According to HSE, O1 Ti4 (space group Pmmm, no. 47) has a N(E) within ~0.4 eV of E_F of 0.457 states/eV per atom.
At the r²SCAN level, the (101) surface of BeAg2I4 (space group I-42m) (5.6 Å film) shows an electron affinity (EA) of 2.8 eV.
According to HISS, the (001) face of Ca3 Y1 (space group P4/nmm, no. 129) (21.5 Å thick) (remark: doubtful: it includes the strain energy of another functional's geometry) has a surface energy of 0.4 J/m².
According to GGA-PBEsol, Sb2 Sc1 Y1 (space group P-3m1, no. 164) (remark: doubtful) has a N(E) within ~0.4 eV of E_F of 0.246 states/eV per atom.
According to MS1, a neutral vacant Rh site (VRh) in Ga3 Ni1 Rh2 (space group P4/mmm, no. 123) (relative to the pure elements, supercell of 24 atoms) (remark: doubtful: it includes the strain energy of another functional's geometry) has an energy of formation of 1.4 eV.
According to WC, the (110) face of Nb1 W3 (space group Fm-3m, no. 225) (4.5 Å thick) has a N(E) within ~0.2 eV of E_F of 0.980 states/eV per atom.
At the MS1 level, orthorhombic VIr shows a computed bandgap energy of 0.0 eV.
At the r²SCAN level, a Li-on-Na substitution (LiNa) in K1 Na1 O6 Ta2 (space group Fm-3m, no. 225) (substituted fraction x = 1/4) shows a computed widest band gap in the vicinity of the Fermi level of 2.688 eV and a computed HOMO-LUMO gap of 2.688 eV.
At the GGA-PBEsol level, Al2 Ba1 Pt2 (space group P4/nmm, no. 129) shows a min. optical phonon freq. at Γ (imag. as negative) of 47.41 cm⁻¹.
According to HSE, Ta substituting for Bi in MgBi2O6 (space group P42/mnm) (1 in 8) has a computed widest band gap in the vicinity of the Fermi level of 1.363 eV and a computed HOMO-LUMO gap of 1.363 eV. In the lab, undoped MgBi2O6 (P42/mnm) shows an optical gap of 1.8 eV (diffuse reflectance).
At the r²SCAN level, a neutral vacant Ga site (VGa) (site 2 of 3) in Ga8 Pt1 Y2 (space group P4/mmm, no. 123) (periodic cell with 33 atoms) shows a N(E) within ~0.4 eV of E_F of 0.324 states/eV per atom.
At the MS0 level, Hf substituting for Ti in TiTaSn4 (space group I4/mcm) (1 in 4) (remark: doubtful: it includes the strain energy of another functional's geometry) shows a substitution energy of 0.1 eV.
According to GGA-PBEsol, C1 Nb4 O8 Sr2 Ta1 (space group Imma, no. 74) (dopants close together) has a N(E) within ~0.4 eV of E_F of 0.251 states/eV per atom.
According to r²SCAN, a neutral vacant Ir site (VIr) (site 2 of 3) in Ga1 Ir4 La2 Si3 (space group P-4m2, no. 115) (periodic cell with 30 atoms) has an average outward relaxation of the first-neighbor shell around the defect of -0.040 Å and a maximum displacement of a host atom from its unrelaxed position of 0.129 Å.
At the AM05 level, Sc substituting for Mo in scheelite-type SrMoO4 (space group I41/a) (1 in 4) shows a net spin magnetisation per cell of 3 μB and a largest atomic spin magnetic moment of 0.565 μB.
According to r²SCAN, Sc4FeAl3 (space group P4/mmm) (remark: doubtful: it includes the strain energy of another functional's geometry) has a ΔE_f of -0.4 eV/atom.
At the r²SCAN level, a neutral vacant Ta site (VTa) in Al4 Co2 Ta1 Ti1 (space group Pmm2, no. 25) (relative to the pure elements, supercell of 32 atoms) shows an energy of formation of 1.4 eV.
According to HSE, the (100) face of Ru2 Sn1 U2 (space group P4/mbm, no. 127) (7.5 Å thick) has a computed bandgap energy of 0.0 eV.
According to r²SCAN, a Sn-on-Al substitution (SnAl) (site 3 of 7) in Al7 Ga1 Sb8 (space group P3m1, no. 156) (substituted fraction x = 1/21) (remark: doubtful) has a computed widest band gap in the vicinity of the Fermi level of 0.574 eV.
At the revTPSS level, the (100) face of Ag2 Se3 Si1 (space group Cmc2₁, no. 36) (12.0 Å thick) shows an electron affinity (EA) of 4.1 eV.
At the GGA-PBEsol level, Ag1 As1 Ca1 O4 (space group I-4, no. 82) shows a static dielectric constant ε_0 of 8.
At the PET-OMat-S (machine-learned potential) level, the (110) face of Ag2 Dy1 In1 (space group Fm-3m, no. 225) (4.9 Å thick) shows a surface energy of 0.9 J/m².
According to PBEsol+D3, a 2D form of Cu1 O4 S1 (space group P2₁/m, no. 11) (1L) (remark: not the ground state) has a largest atomic spin magnetic moment of 0.000 μB.
At the r²SCAN level, a Sn-on-Lu substitution (SnLu) in M-fergusonite LuNbO₄ (substituted fraction x = 1/4) shows a substitution energy of 7.5 eV.